Calculations on Tl2ZrCl4IBr (Cm, monoclinic) with DD-r2SCANH yield a theoretical band gap of 4.51 eV.
With HSE, we obtain for YAuSi (P-6m2) a theoretical band gap of 0.00 eV.
Calculations on BaSr2CaSe4 (Cmmm, orthorhombic) (-1.5% biaxial strain in the (010) plane) with TPSSh yield a theoretical band gap of 2.63 eV.
With GGA-PBEsol, we obtain for Mg3Cd2Se5 (I-4m2, tetragonal) a theoretical band gap of 1.46 eV.
Calculations on MgCd3S2Se2 (R3m, rhombohedral) (at 3 GPa) with HSE yield a theoretical band gap of 1.92 eV.
Calculations on Ta3Mo2Co (P4/mmm, tetragonal) with PBEsol+SOC yield a theoretical band gap of 0.00 eV.
Calculations on Cd3HgZn2Se6 (P1, triclinic) with CAM-B3LYP yield a theoretical band gap of 3.74 eV.
With HISS+SOC, we obtain for Ta6Te3S (Amm2, orthorhombic) a theoretical band gap of 0.00 eV.